cubic NiPt$_3$Si$_8$ (No. 221), +1.2% biaxial strain in the (110) plane | r²SCAN | electronic density of states near the Fermi level (within about 0.4 eV): 0.272 states/eV per atom | direction-averaged in-plane stress σ$_{ip}$ (positive for tension): 1.622 GPa
rhombohedral Ga$_4$Al$_2$N$_3$AsP$_2$ (No. 146), +2.4% biaxial strain in the (0001) plane | HSE | electronic density of states near the Fermi level (within about 0.4 eV): 0.043 states/eV per atom
Ni2GaS3 (Cm) | r²SCAN | electronic density of states near the Fermi level (within about 0.4 eV): 0.485 states/eV per atom
cubic Cu$_4$Al (No. 198), +3% biaxial strain in the (001) plane, other dimensions held | GGA-PBEsol (remark: doubtful) | electronic density of states near the Fermi level (within about 0.4 eV): 0.309 states/eV per atom | strain-induced change in total energy: 18.60 meV atom⁻¹
monoclinic Hf$_2$Ta$_2$Se$_7$Te (No. 6) | HSE06+D3(BJ) | electronic density of states near the Fermi level (within about 0.4 eV): 0.290 states/eV per atom
orthorhombic Hf$_3$Cr$_2$In$_3$ (No. 71), spins alternating (010) planes | HSE | electronic density of states near the Fermi level (within about 0.4 eV): 0.372 states/eV per atom | max. atomic spin moment m$_s$: 3.804 μ_B
orthorhombic Co$_2$Ge (No. 62), -0.8% uniaxial strain along [010] | GGA-PBEsol | electronic density of states near the Fermi level (within about 0.4 eV): 1.092 states/eV per atom | spin polarisation near the Fermi level: -20.70 % | max. atomic spin moment m$_s$: 0.594 μ_B | strain-induced change in total energy: 0.543 meV atom⁻¹ | uniaxial normal stress (compression negative): -1.839 GPa
Pb4GeSi7 (P3m1) | GGA-PBEsol | electronic density of states near the Fermi level (within about 0.4 eV): 0.434 states/eV per atom
Fe2As2O7 (P21/c), on the lattice of Fe2P2O7 | r²SCAN | electronic density of states near the Fermi level (within about 0.4 eV): 0.214 states/eV per atom | spin polarisation near the Fermi level: -94.59 % | max. atomic spin moment m$_s$: 3.634 μ_B
Si3C2Sn (P3m1), at 8 GPa | HSE | electronic density of states near the Fermi level (within about 0.4 eV): 0.087 states/eV per atom
rhombohedral Sb$_4$S$_3$ (No. 166), -1% biaxial strain in the (0001) plane | rev-vdW-DF2 | electronic density of states near the Fermi level (within about 0.4 eV): 0.133 states/eV per atom | strain-induced change in total energy: 1.463 meV atom⁻¹ | direction-averaged in-plane stress σ$_{ip}$ (positive for tension): -0.895 GPa
orthorhombic Cu$_3$TeF$_8$ (No. 21) | r²SCAN | electronic density of states near the Fermi level (within about 0.4 eV): 0.321 states/eV per atom | spin polarisation near the Fermi level: -95.51 % | max. atomic spin moment m$_s$: 0.349 μ_B